Simulation summary

Calculations on the (2 1 1) facet of Zr₄CuAl in I422, No. 97 with DFT (r2SCAN) yield a r2SCAN-calculated energy of nondissociative adsorption of H₂ of -0.39 eV.